First-principles data

Compound; Case; Method; Result
gaseous Ga2(NEt2)2H4; from the crystal with space group P21/c, 2 formula units per primitive cell, hypothetical packing copied from the Al analogue; rev-vdW-DF2; "dipole moment μ 0.00 D; Ga-N bond length (avg.) 2.035 Å"
gaseous InCl2(OMe); -; PBE0-D3(BJ); "electric dipole moment 1.38 D; energy of the highest occupied molecular orbital -8.24 eV; calculated E_gap (HOMO-LUMO) 5.68 eV; zero-point vibrational energy (ZPVE) 113.8 kJ/mol; standard molar entropy at 298 K 389 J/(mol K); calculated harmonic wavenumber of the strongest IR absorption band 1099 cm-1"
gaseous AsCl2(NEtMe); -; PBE0-D3(BJ); "electric dipole moment 3.36 D; energy of the highest occupied molecular orbital -7.28 eV; calculated E_gap (HOMO-LUMO) 6.03 eV; zero-point vibrational energy (ZPVE) 298.2 kJ/mol; standard molar entropy at 298 K 425 J/(mol K); calculated harmonic wavenumber of the strongest IR absorption band 350 cm-1"
gaseous CoCl(OH); name: chloro(hydroxo)cobalt; ωB97M-V without VV10//ωB97X-D3(BJ); μ 1.87 D
gaseous Ag(hfac)(PMe3); hfac: hexafluoroacetylacetonato; PBE0-D3(BJ); "electric dipole moment 9.63 D; energy of the highest occupied molecular orbital -6.82 eV; calculated E_gap (HOMO-LUMO) 5.17 eV; zero-point vibrational energy (ZPVE) 474.8 kJ/mol; standard molar entropy at 298 K 655 J/(mol K); calculated harmonic wavenumber of the strongest IR absorption band 1183 cm-1"
gaseous Mo2O2Cl8; from the crystal with space group P-1, 1 formula unit per primitive cell; rev-vdW-DF2; "dipole moment μ 0.00 D; lowest ω_harm 50 cm-1; Mo-O bond length (avg.) 1.668 Å; Mo-Cl bond length (avg.) 2.449 Å"
an isolated pair of neutral Pd and Pt atoms; lowest electronic state found, positive if the Pt end is positive; scalar-relativistic r2SCAN; "dipole at 1.5 Å internuclear separation 0.05 D; dipole at 1.6 Å internuclear separation -0.32 D; dipole at 1.8 Å internuclear separation -1.23 D; dipole at 2 Å internuclear separation -1.70 D; dipole at 2.2 Å internuclear separation -1.83 D"
gaseous In(NMe2)3; -; PBE0-D3(BJ); "electric dipole moment 0.61 D; energy of the highest occupied molecular orbital -5.65 eV; calculated E_gap (HOMO-LUMO) 4.82 eV; zero-point vibrational energy (ZPVE) 639.2 kJ/mol; standard molar entropy at 298 K 529 J/(mol K); calculated harmonic wavenumber of the strongest IR absorption band 2948 cm-1"
an isolated pair of neutral W and Pb atoms; lowest electronic state found, positive if the Pb end is positive; scalar-relativistic r2SCAN; "dipole at 1.6 Å internuclear separation 0.06 D; dipole at 1.8 Å internuclear separation -1.29 D; dipole at 2 Å internuclear separation -1.55 D; dipole at 2.2 Å internuclear separation -1.69 D; dipole at 2.4 Å internuclear separation -1.43 D; dipole at 2.6 Å internuclear separation -1.37 D"
gaseous GeCl3(OiPr); name: trichloro(isopropoxy)germane; ωB97M-V without VV10//ωB97X-D3(BJ); μ 1.95 D
an isolated pair of neutral W and Bi atoms; lowest electronic state found, positive if the Bi end is positive; scalar-relativistic r2SCAN; "dipole at 1 Å internuclear separation -0.77 D; dipole at 1.1 Å internuclear separation -1.10 D; dipole at 1.2 Å internuclear separation -1.13 D; dipole at 1.3 Å internuclear separation 0.29 D; dipole at 1.4 Å internuclear separation 0.50 D; dipole at 1.5 Å internuclear separation 0.77 D"
gaseous Mo(CH3N(CH3)NH)Cl3; -; ωB97X-D3(BJ); dipole moment μ 7.32 D